compound & system & method & remark & result \\
\hline
a shorted capacitor of tetragonal (P42/nmc) ZrO2 (100) between Rh(110) electrodes & 8 cation planes thick, clamped to the polar phase's lattice, pseudocubic indices, fourfold axis in the plane along the polar phase's long axis, fcc Rh strained to fit the film, abrupt single-domain model & HSE06 band edges on the r2SCAN+rVV10 line-up & this method missed its lab check & n-type Schottky barrier height Φ_Bn (mean of the two interfaces) 2.21 eV; hole barrier height averaged over both interfaces 3.54 eV \\
pristine (111) facet of Ir & ordered monolayer of the carboxylic acid C12H25NO2 (R-COOH → RCOO* + ½ H2, R = 11-aminoundecyl), 1-molecule cell, 5.24 molecules/nm² & rev-vdW-DF2 & this kind of calculation missed its lab check & z_max(molecules) − z_max(uncoated surface), excluding H atoms 16.1 Å \\